Calculated properties

Within DFT-LDA, Ta3W in No. 10 is found to have a volume of 16.6 Å³ per atom.